Pt3Si (space group Pm-3m, No. 221) by r2SCAN → K0 253 GPa
NdTh5 (1 1 0) surface (space group P4/mmm, No. 123) by r2SCAN → surface formation energy 1.14 J/m²